Formula; Space group; Functional; Result
TlAg5Se3; P4/nbm; r²SCAN+rVV10; ΔEf -0.18 eV atom⁻¹
GdCr2Si2C; P4/mmm; r2SCAN; net magnetization 0.00 μ_B/atom
YNbSe2Br5; F222; r²SCAN+D4; "D_calc 4.31 g/cm³; energy relative to the most stable decomposition products 33 meV atom⁻¹"
ordered Ba0.5Ca0.5CO3; P6_3/m; DD-r²SCANH with spin-orbit coupling; excess of the smallest direct bandgap over the fundamental bandgap at the DD-r2SCANH level 0.00 eV